Calculated properties

According to DD-RSH-CAM, the Zn interstitial (Zn_i) in wurtzite CdSe [P6_3mc] has a distance from the Zn atom to its nearest neighbour, Cd (charge 0) of 2.84 Å.